* GaSe2Ta2 (#166), +1.5% (0001) biaxial strain: r2SCAN+D3(BJ) volume 19.8 Å³/atom
* FeZn6 (#225), +2% (111) biaxial strain: r²SCAN volume 14.9 Å³/atom
* AlAs7Ga2In4 (#5), +1.6% (001) biaxial strain: HSE volume 26.4 Å³/atom
* ordered PbSn0.5Si1.5C3 (#1): HSEsol volume 13.5 Å³/atom